{"formula": "Co(CH₂CHCH₂)(CO)₃(ads) on Co(0001)", "xc": "rev-vdW-DF2", "shortest cobalt-cobalt bond from adsorbate to surface [angstrom]": 2.40, "smallest bond length between C of the adsorbate and Co of the surface [angstrom]": 1.91, "smallest bond length between H of the adsorbate and Co of the surface [angstrom]": 1.84, "smallest bond length between O of the adsorbate and Co of the surface [angstrom]": 2.15, "largest Co-C bond length inside the adsorbate [angstrom]": 2.30, "d_max(C-C) within the adsorbate [angstrom]": 1.47}
{"formula": "Co(iPr-amd)2 adsorbed on Al/Co-terminated CoAl(110)", "case": "iPr-amd: N,N'-diisopropylacetamidinate", "xc": "rev-vdW-DF2", "remark": "the program warned about an electronic state", "shortest cobalt-cobalt bond from adsorbate to surface [angstrom]": 2.40, "smallest bond length between Co of the adsorbate and Al of the surface [angstrom]": 2.66, "smallest bond length between N of the adsorbate and Al of the surface [angstrom]": 2.04, "d_max(C-C) within the adsorbate [angstrom]": 1.53, "d(Co–N) in the adsorbate [angstrom]": 1.97, "largest C-N bond length inside the adsorbate [angstrom]": 1.50}